Computed values

[LDA] alpha-CdSO4 (Pmn21), (100) surface, 13.0 Å film: EA = 5.14 eV
[GFN1-xTB (tight binding)] SiGe2C5 (I-42m): bulk modulus B_0 = 230 GPa
[PET-MAD-S 1.6+D3(BJ) (machine-learned potential)] SnGeSb4Te8 (Cm): G_Hill = 17.19 GPa, E_Hill = 43.63 GPa, isotropic Poisson ratio (VRH) = 0.269
[r2SCAN] A15 PtNb3 (Pm-3n), neutral V_Pt, 32 atoms per supercell: density of states within about 0.4 eV of the Fermi energy = 1.021 states/eV per atom